Simulation summary

harmonic transition-state theory on optB88-vdW//rev-vdW-DF2 run on CH₃CH₂OH* → CH₂CH₂OH* + H* step on rhodium(111) carrying 2.5 preadsorbed N,N'-dimethylacetamidinate (Me-amd) ligands per nm², 1.57 nm² cell, Me-amd: N,N'-dimethylacetamidinate (remark: the same calculation in rev-vdW-DF2 missed its lab check on clean surfaces' barriers) finished: log10 of the rate constant of the forward reaction in s⁻¹ at 200 °C = 3.3, log10 of the rate constant of the forward reaction in s⁻¹ at 300 °C = 4.9, log10 of the rate constant of the forward reaction in s⁻¹ at 400 °C = 6.0, log₁₀(k_−1/s⁻¹), reverse step, per site with θ = 1 for each reacting adsorbate, T = 300 °C = 8.4
harmonic transition-state theory on r²SCAN+rVV10//rev-vdW-DF2 run on reaction Co(iPr-amd)2* → Co(CH3CH(CH3)NC(CH2)NCH(CH3)CH3)(iPr-amd)* + H* on Co/Si-terminated CoSi2(110), iPr-amd: N,N'-diisopropylacetamidinate (remark: the same calculation in rev-vdW-DF2 missed its lab check on barriers; may be bound too weakly, as this method favours another spin; the barrier may be far too high, as the path may not begin at the reactant's lowest pose) finished: log10 of the rate constant of the forward reaction in s⁻¹ at 200 °C = 11.0, log10 of the rate constant of the forward reaction in s⁻¹ at 300 °C = 11.1, log10 of the rate constant of the forward reaction in s⁻¹ at 400 °C = 11.2, log₁₀(k_−1/s⁻¹), reverse step, per site with θ = 1 for each reacting adsorbate, T = 300 °C = 7.1, log10 of the probability of reaction per surface impingement from the gas at 300 °C = 0.0